Crystal	Symmetry	Method	Result
Rb$_3$NaOs$_2$O$_8$	P$\bar{3}$m1	r2SCAN shifted to the HSE06 gap	long-wavelength index of refraction 1.85; electronic part of the relative permittivity (ε$_{el}$) 3.42; n(589 nm) 1.94; optical anisotropy Δn in the long-wavelength limit 0.068; refractive-index anisotropy at 589 nm 0.067; photon energy at which the direct absorption coefficient reaches 1 μm⁻¹ 2.53 eV
CsAsOF4	P21/c	r2SCAN shifted to the HSE06 gap	long-wavelength index of refraction 1.50; electronic part of the relative permittivity (ε$_{el}$) 2.25; n(589 nm) 1.51; optical anisotropy Δn in the long-wavelength limit 0.023; refractive-index anisotropy at 589 nm 0.024; V-number 82